Nb3Ru (space group P4/mmm) was studied in r2SCAN, where its formation energy equals -0.25 eV per atom.